formula, symmetry, case, functional, remark, result
AgHS, No. 39, "atomically thin sheet, 4 layers thick", rev-vdW-DF2, -, direction-averaged hole mass mh (harmonic mean) 0.396 m0
2H-MoSSe, No. 186, "atomically thin sheet, 2 layers thick", SCAN, -, direction-averaged hole mass mh (harmonic mean) 1.280 m0
Al2SiS, I-42d, -, r²SCAN+D4, -, direction-averaged hole mass mh (harmonic mean) 0.594 m0
ordered CaMo0.5W0.5O4, No. 13, -, HLE17, -, direction-averaged hole mass mh (harmonic mean) 2.654 m0
KIrS2, P-3m1, -, optB88-vdW, -, direction-averaged hole mass mh (harmonic mean) 0.954 m0
Cd3SnSe4, No. 121, -, HLE16, -, direction-averaged hole mass mh (harmonic mean) 1.169 m0
ordered Sb2S1.5Se1.5, No. 26, "atomically thin sheet, 1L nanosheet", r²SCAN+D3(BJ), -, direction-averaged hole mass mh (harmonic mean) 0.331 m0
ordered Na0.5Li0.5N3, No. 10, -, DFT-PBEsol, -, direction-averaged hole mass mh (harmonic mean) 2.054 m0; energy relative to the composition-weighted average of LiN3 and NaN3 in their C2/m forms 14.32 meV atom⁻¹
CrAgP2S6, No. 13, -, DFT-r2SCAN, not the ground state; doubtful, direction-averaged hole mass mh (harmonic mean) 2.016 m0
ordered In0.25Al0.75P0.5Sb0.5, No. 160, -, r²SCAN+SOC, -, direction-averaged hole mass mh (harmonic mean) 0.229 m0
Al3Ga5N4P4, P1, -, LMBJ, -, direction-averaged hole mass mh (harmonic mean) 0.519 m0
W4MoS6Te4, Cm, "sheet, 2 layers", r²SCAN+D3(BJ), -, direction-averaged hole mass mh (harmonic mean) 2.134 m0
PtHfS3Se, No. 6, -, r²SCAN+D3(BJ), doubtful, direction-averaged hole mass mh (harmonic mean) 1.057 m0
Ga2Zn6Ag3BO12, No. 23, -, DFT-r2SCAN, -, direction-averaged hole mass mh (harmonic mean) 2.163 m0; energy relative to the composition-weighted average of AgZn2BO4 and AgZn2GaO4 in their I-42m forms 7.761 meV atom⁻¹
KTlCl2, Fm-3m, -, PBEsol+SOC, -, direction-averaged hole mass mh (harmonic mean) 1.525 m0
ordered Ga0.2Sc0.4Al0.4N, No. 12, -, DFT-r2SCAN, -, direction-averaged hole mass mh (harmonic mean) 0.494 m0